When Zn$_{4}$SbPI$_{2}$ (space group No. 82) is calculated with HSEsol, the net magnetization is 0.0 μB/atom. When Rh$_{6}$Hg$_{2}$B (space group No. 164) is calculated with DFT (r2SCAN), the net magnetization is 0.0 μB/atom.